| Formula | Space group | System | Method | Remark | Result |
|---|---|---|---|---|---|
| Mn2HfSnO6 | R3 | substitutional In impurity at the Mn site (6-fold site), 1 out of 8 | SOGGA | doubtful: it includes the strain energy of another functional's geometry | substitutional energy 1.19 eV |
| MgY2Au | P4/mmm | - | HSE06 | doubtful: it includes the strain energy of another functional's geometry | ΔHf -0.52 eV atom⁻¹ |